Calculated properties

formula & functional & remark & activation barrier from the separately adsorbed reactants [eV] \\
\hline
conversion of adsorbed CH$_{3}$C(C)CHC(CH)CH$_{3}$ and adsorbed oxygen into adsorbed CH$_{3}$C(C)CHC(C)CH$_{3}$ and adsorbed OH on Ru(0001) & r2SCAN+rVV10//rev-vdW-DF2 & the same calculation in rev-vdW-DF2 missed its lab check & 1.53 \\
reaction Mo(C6H6)* + O* → Mo(cyclo[CCHCHCHCHCH])* + OH* on Mo(110) & RPBE//rev-vdW-DF2 & - & 1.61 \\
conversion of adsorbed CHCHCHCCHCO and adsorbed oxygen into adsorbed CCHCHCCHCO and adsorbed OH on Ir(111) & optB88-vdW//rev-vdW-DF2 & the same calculation in rev-vdW-DF2 missed its lab check & 1.75 \\